DFT results

* ScAlN2 (space group R-3m), +2.25% shear strain between [1-100] and [11-20]: r2SCAN meta-GGA strain energy 2.769 meV/atom, shearing stress (τ) 4.011 GPa